Simulation summary

According to transition-state theory on r²SCAN+rVV10, the etch step (*O)3Si(SH) + HF(g) → (*O)2SiF(SH) + *OH (HF breaking the Si-O back bond) on α-cristobalite SiO2(101) surface with 4.9 single silanols/nm² (1.63 nm² cell) (remark: this method missed its lab check on barriers) has a decadic logarithm of the barrier-crossing frequency per vacant site in s⁻¹ from the gas at 1 Torr and 25 °C of -10.7, a decadic logarithm of the barrier-crossing frequency per vacant site in s⁻¹ from the gas at 1 Torr and 250 °C of -5.2, a decadic logarithm of the barrier-crossing frequency per vacant site in s⁻¹ from the gas at 1 Torr and 600 °C of -2.3, a log10 of the rate constant in s⁻¹ for passage from the adsorbed state through the TS at 25 °C of -10.2, a log10 of the rate constant in s⁻¹ for passage from the adsorbed state through the TS at 250 °C of -0.7 and a log10 of the rate constant in s⁻¹ for passage from the adsorbed state through the TS at 600 °C of 4.3.
At the transition-state theory on rev-vdW-DF2//r²SCAN+rVV10 level, the reaction SiH2Cl2(g) → SiHCl2* + H* (dissociative adsorption) at two neighbouring top atoms (bare Si and bare Si) on otherwise H-covered Si(111) (1.15 nm² cell) (remark: r2SCAN+rVV10 missed its lab check on barriers) shows a log10 of the number of barrier crossings per second per free site from the gas at 1 Torr, 400 °C of 4.5, a log10 of the number of barrier crossings per second per free site from the gas at 1 Torr, 600 °C of 4.0, a log10 of the number of barrier crossings per second per free site from the gas at 1 Torr, 800 °C of 3.7 and a log10 of the number of barrier crossings per second per free site from the gas at 1 Torr, 1000 °C of 3.5.